HSE06 gives interstitial As (As_i) in polar orthorhombic hafnium(IV) oxide in Pca21 (remark: a lower state may be missing; not converged with the cell's size; an unsure finite-size correction; the host's gap may be too narrow; this method missed its lab check) a transition level above valence band (+5/+3) of 1.94 eV and a transition level below conduction band (+5/+3) of 4.13 eV.
r²SCAN molecular dynamics gives a recoiling Mg atom in MgO in Fm-3m (bonded to 6 O, 184-atom cell at 0 K, kicked along [-1 -0.15 0.14], 12° from pointing at a bonded neighbour, on a line that passes 0.4 Å from the O atom 2.0 Å ahead) a farthest excursion of the struck atom (after a recoil of 61.6 eV) of 2.30 Å, a farthest excursion of the struck atom (after a recoil of 74 eV) of 2.69 Å, a farthest excursion of the struck atom (after a recoil of 81 eV) of 4.70 Å and a farthest excursion of the struck atom (after a recoil of 88.7 eV) of 5.16 Å.
ωB97M-V//ωB97X-D3(BJ) gives gaseous Ni(C2H4)(CO) (name: carbonyl(ethylene)nickel) a change in the cation's energy on relaxing from the neutral's geometry of -0.49 eV and a change in the anion's energy on relaxing from the neutral's geometry of -0.12 eV.
ωB97M-V/SMD//B3LYP-D4 predicts that the intermediate in the aqueous cleavage of the Ga-P bond of GaCl2(H2O)-PH2 (a cluster model of GaP) by water (3 further explicit waters, in pure water, hydrolysis; at this point: with the bond whole and no new group other than water on the metal) has a Ga-P Wiberg bond order (bond to the leaving group) of 0.49, an intrinsic atomic orbital charge on the central Ga of 0.91 e and an intrinsic atomic orbital charge on the leaving P of 0.25 e.
r²SCAN + one-dimensional multiphonon theory with HSE06 coupling predicts that the Pt–Sn complex (Pt_Si–Sn_Si) in diamond cubic elemental silicon in Fd-3m (total magnetization (μB): 1 for q = +1, 0 for q = 0) (remark: the spin is unsure; from an extrapolated curve; such values missed their lab check badly, and real capture can be far faster) has a direct multiphonon capture cross-section at 300 K (hole capture at charge 0) of 2.7e-14 cm².
r²SCAN+rVV10 predicts that the P21/c monoclinic phase of Hf0.5Zr0.5O2 with Sn dopants occupying 18.8% of cation sites (fully relaxed, single Hf13Zr13Sn6O64 SQS) has a mean Born effective charge of Sn of 4.51 e, a mean Born effective charge of Hf of 5.15 e, a mean Born effective charge of Zr of 5.23 e and a mean Born effective charge of O of -2.53 e.
r²SCAN gives a Ga atom (bonded to 4 O; 3.37 Å from the defect) at interstitial H (charge +1; as a hydroxyl; nearest metals Ga at 2.4 Å, Zn at 2.5 Å, In at 2.7 Å, Ga at 2.8 Å and In at 3.1 Å) in amorphous InGaZnO4 (remark: such values missed their lab check; a learned potential made the glass) a quadrupole coupling C_Q of ⁷¹Ga of 29.1 MHz and a field-gradient asymmetry η of 0.59.
rev-vdW-DF2 gives the elementary step *SiH2F2 → *SiH2F + *F on the Si/Ti-terminated (131) facet of TiSi2 (C54 structure, a < b < c) (remark: this method missed its lab check) an activation barrier from the adsorbed reactant of 0.12 eV and an energy of the transition state relative to the gas-phase reactant of -1.14 eV.